Simulation summary

bare copper(111), reaction Hf(NO3)4 → HfN4O12* (with its ring open) at a full inhibitor layer of aniline (bound by aniline → C6H6N* + ½ H2; 5.4 per nm²), 1.48 nm² cell
functional: r2SCAN+rVV10
remark: a surface atom is drawn up, over an unknown barrier; an unconfirmed saddle; its electronic state is in doubt
r‡(N–O) for the reacting atoms: 1.52 Å
r‡(N–Cu) for the reacting atoms: 3.04 Å
r‡(O–Cu) for the reacting atoms: 2.01 Å

bare molybdenum(110), reaction Mo(MeCp)(CO)2(NO) → O* + C8H7MoNO2* (Mo(MeCp)(CO)2(NO) = dicarbonyl(methylcyclopentadienyl)(nitrosyl)molybdenum) at a full inhibitor layer of acetic acid (bound by AcOH → C2H3O* + O* + ½ H2; 3.9 per nm²), less one molecule per cell,, 1.54 nm² cell
functional: r2SCAN+rVV10
remark: an unconfirmed saddle
r‡(N–O) for the reacting atoms: 1.61 Å
r‡(N–Mo) for the reacting atoms: 2.06 Å
r‡(O–Mo) for the reacting atoms: 2.04 Å